Calculated properties

* KAuS₂O₈ [P-1]: LDA (remark: doubtful: it includes the strain energy of another functional's geometry) E_form -1.51 eV per atom
* Co₃Ru₂Cu₂ [C2/m]: r2SCAN (remark: doubtful) E_form 0.19 eV per atom
* MgFePd6 [P4/mmm]: PBEsol E_form -0.27 eV per atom
* InLaPd₂ [R-3m]: vdW-DF-cx (remark: doubtful: it includes the strain energy of another functional's geometry) E_form -0.76 eV per atom
* SrCuAs [I4₁md]: HSE06 (remark: doubtful: it includes the strain energy of another functional's geometry) E_form -0.89 eV per atom
* V₂MoSe₆ [P-1]: r2SCAN (remark: doubtful: it includes the strain energy of another functional's geometry) E_form -0.70 eV per atom
* In₃GaS₄Te₂ [Cm]: PET-OMAD-S (machine-learned potential) E_form -0.42 eV per atom
* HfSi5C3Ge3 [P3m1]: PBEsol E_form 0.13 eV per atom